Simulation summary

monoclinic Fe-Co-Mn compound Fe₄CoMn (Pm, no. 6)
functional: PBEsol
formation energy: 0.05 eV per atom

Co2Si (Pnma), spins ferromagnetic
functional: LDA
remark: doubtful: it includes the strain energy of another functional's geometry
formation energy: -0.45 eV per atom
observed: Co2Si (Pnma): formation enthalpy -28 kcal/mol (298 K)

orthorhombic Co-Pt-Rh compound Co₂PtRh (Cmmm, no. 65)
functional: PBE
formation energy: -0.01 eV per atom

tetragonal NaLaHf₂O₆ (sodium lanthanum hafnium oxide) (I4̄2m, no. 121)
functional: PBE
remark: doubtful: it includes the strain energy of another functional's geometry
formation energy: -3.23 eV per atom

orthorhombic Cd₇S₃Se₂Te₂ (Imm2, no. 44)
functional: PBE
formation energy: -0.56 eV per atom

tetragonal Fe-Co-Pt compound Fe₅Co₃Pt₂ (P4/mmm, no. 123)
functional: PBEsol
formation energy: -0.08 eV per atom

RuNi (P4/mmm)
functional: MACE-MPA-0 (machine-learned potential)
formation energy: 0.18 eV per atom

rhombohedral ordered InP₀.₅As₀.₅ (R3m, no. 160)
functional: WC
formation energy: -0.20 eV per atom